Simulation summary

beta-gallium sesquioxide (space group C2/m, no. 12), zinc incorporated on the gallium sublattice complexed with an interstitial lithium atom, charge +1, spin 1/2, on the Ga site with 4 O at a mean 1.84 Å, about C1 symmetry, nucleus: Ga with 4 O at 1.82 to 1.89 Å, 3.24 Å from the atom with the most spin; DD-PBE0 on HSE06 geometries (remark: the isotropic part lacks core polarization); gallium-69 contact hyperfine constant -34.9 MHz; b(⁶⁹Ga) (axial hf term, A∥ = a + 2b) -0.49 MHz
wurtzite gallium mononitride, iron incorporated on the gallium sublattice complexed with scandium incorporated on the gallium sublattice, charge 0, spin 5/2, about C1 symmetry, nucleus: Ga with 4 N at 1.93 to 1.96 Å, 3.21 Å from the atom with the most spin; HSE06 (remark: the isotropic part lacks core polarization); gallium-69 contact hyperfine constant 7.31 MHz; b(⁶⁹Ga) (axial hf term, A∥ = a + 2b) 1.09 MHz
zinc-blende GaAs (space group F-43m), Sn on Ga's site next to a vacancy of Ga, charge -1, spin 1/2, about C1 symmetry, nucleus: Ga with 4 As at 2.45 to 2.48 Å, 2.45 Å from the atom with the most spin; HSE06 (remark: probably depends on the cell's size; sensitive to the k-mesh; the isotropic part lacks core polarization); gallium-69 contact hyperfine constant -43.6 MHz; b(⁶⁹Ga) (axial hf term, A∥ = a + 2b) 3.34 MHz